Calculated properties

B2GP-PLYP-D3(BJ)//ωB97X-D3(BJ) predicts that the gas-phase dissociative electron attachment e⁻ + AlH2(SiMe3) → AlH(SiMe3) + H⁻ (remark: not checked against measurements) has a thermochemical threshold Eth(0 K) of 2.88 eV.

PBE0-D3(BJ)//ωB97X-D3(BJ) gives the gas-phase dissociative ionization e⁻ + BMeBr → BMe + Br⁺ + 2 e⁻ (remark: not checked against measurements) a thermochemical threshold Eth(0 K) of 15.35 eV.

r²SCAN-D4//ωB97X-D3(BJ) predicts that dissociative ionization of gaseous ZrF2Cl2 into ZrF2Cl + Cl⁺ + 2 e⁻ by electron impact (remark: not checked against measurements) has a thermochemical threshold Eth(0 K) of 18.08 eV.

B2GP-PLYP-D3(BJ)//ωB97X-D3(BJ) predicts that electron-impact polar dissociation of Ir(OAc) gas to OAc⁻ + Ir⁺ (remark: not checked against measurements; a ground state's spin is unsure) has a thermochemical threshold Eth(0 K) of 8.71 eV.

PBE0-D3(BJ)//ωB97X-D3(BJ) predicts that the reaction RuH2F2(g) + e⁻ → RuHF2⁻(g) + H(g) (remark: not checked against measurements) has a thermochemical threshold Eth(0 K) of 0.47 eV.

ωB97M-V//ωB97X-D3(BJ) gives the gas-phase dissociative ionization e⁻ + RuCpEt(CO) → RuEt(CO)⁺ (rearranged) + Cp + 2 e⁻ (remark: not checked against measurements; a ground state's spin is unsure) a thermochemical threshold Eth(0 K) of 11.04 eV.

ωB97M-V//ωB97X-D3(BJ) gives the gas-phase dissociative electron attachment e⁻ + SnH2Br2 → SnHBr2⁻ + H (remark: not checked against measurements) a thermochemical threshold Eth(0 K) of -0.31 eV.

ωB97M-V//ωB97X-D3(BJ) gives the gas-phase dissociative ionization e⁻ + WSF2 → WSF⁺ + F + 2 e⁻ (remark: not checked against measurements) a thermochemical threshold Eth(0 K) of 14.60 eV.

r²SCAN-D4//ωB97X-D3(BJ) gives the gas-phase dissociative ionization e⁻ + n-C4F9 → CF3CF2CF2CF + F⁺ + 2 e⁻ (parent molecule: nonafluorobutyl radical) (remark: not checked against measurements) a thermochemical threshold Eth(0 K) of 22.63 eV.

r²SCAN-D4//ωB97X-D3(BJ) gives the gas-phase ion-pair formation e⁻ + Ag(PMe3) → Ag⁻ + PMe3⁺ + e⁻ (remark: not checked against measurements) a thermochemical threshold Eth(0 K) of 6.96 eV.

B2GP-PLYP-D3(BJ)//ωB97X-D3(BJ) predicts that the gas-phase ion-pair formation e⁻ + InMe(NH2)2 → In(NH2)2⁺ + CH3⁻ + e⁻ (remark: not checked against measurements) has a thermochemical threshold Eth(0 K) of 9.38 eV.

B2GP-PLYP-D3(BJ)//ωB97X-D3(BJ) gives the gas-phase dissociative electron attachment e⁻ + Hf(vinyl)(OMe)3 → Hf(vinyl)(OMe)2 + OCH3⁻ (remark: not checked against measurements) a thermochemical threshold Eth(0 K) of 3.87 eV.

CCSD(T)//ωB97X-D3(BJ) gives the gas-phase dipolar dissociation e⁻ + SrCl → Sr⁺ + Cl⁻ + e⁻ (remark: not checked against measurements) a thermochemical threshold Eth(0 K) of 6.32 eV.

B2GP-PLYP-D3(BJ)//ωB97X-D3(BJ) predicts that dissociative ionization of gaseous BOBr into BBr + O⁺ + 2 e⁻ by electron impact (remark: not checked against measurements) has a thermochemical threshold Eth(0 K) of 22.04 eV.

PBE0-D3(BJ)//ωB97X-D3(BJ) gives dissociative ionization of gaseous GaBr3(C2H4) into GaBr2(C2H4) + Br⁺ + 2 e⁻ by electron impact (remark: not checked against measurements) a thermochemical threshold Eth(0 K) of 15.14 eV.

B2GP-PLYP-D3(BJ)//ωB97X-D3(BJ) predicts that the reaction SnFBr3(g) + e⁻ → SnBr3⁻(g) + F(g) (remark: not checked against measurements) has a thermochemical threshold Eth(0 K) of 0.42 eV.

CCSD(T)//ωB97X-D3(BJ) predicts that the gas-phase dissociative ionization e⁻ + ScHEt2 → ScEt2 + H⁺ + 2 e⁻ (remark: not checked against measurements) has a thermochemical threshold Eth(0 K) of 16.95 eV.

PBE0-D3(BJ)//ωB97X-D3(BJ) predicts that the gas-phase dissociative electron attachment e⁻ + nPrOH → C2H5⁻ + CH2OH (parent molecule: 1-propanol) (remark: not checked against measurements) has a thermochemical threshold Eth(0 K) of 3.86 eV.

PBE0-D3(BJ)//ωB97X-D3(BJ) predicts that the ionizing electron–molecule collision e + Rh(NH3) → NH3 + Rh⁺ + 2e in the gas phase (remark: not checked against measurements; an atom's spin-orbit lowering may be too small) has a thermochemical threshold Eth(0 K) of 8.29 eV.

r²SCAN-D4//ωB97X-D3(BJ) gives the gas-phase ion-pair formation e⁻ + WO2(OMe) → WO2⁻ + OCH3⁺ (rearranged) + e⁻ (remark: not checked against measurements) a thermochemical threshold Eth(0 K) of 10.17 eV.

CCSD(T)//ωB97X-D3(BJ) gives the gas-phase ion-pair dissociation e⁻ + MoSCl4 → MoSCl3⁺ + Cl⁻ + e⁻ (remark: not checked against measurements; some of this molecule's thresholds have a large triples correction) a thermochemical threshold Eth(0 K) of 6.80 eV.

B2GP-PLYP-D3(BJ)//ωB97X-D3(BJ) predicts that the gas-phase dissociative ionization e⁻ + SeCl(OMe) → Se(OMe) + Cl⁺ + 2 e⁻ (remark: not checked against measurements) has a thermochemical threshold Eth(0 K) of 15.45 eV.

ωB97M-V//ωB97X-D3(BJ) predicts that dissociative ionization of gaseous ClCO into CO + Cl⁺ + 2 e⁻ by electron impact (remark: not checked against measurements) has a thermochemical threshold Eth(0 K) of 13.28 eV.

r²SCAN-D4//ωB97X-D3(BJ) gives the gas-phase dissociative electron attachment e⁻ + CoH(chd) → Co(chd)⁻ + H (chd: 1,3-cyclohexadiene) (remark: not checked against measurements; a ground state's spin is unsure) a thermochemical threshold Eth(0 K) of 2.61 eV.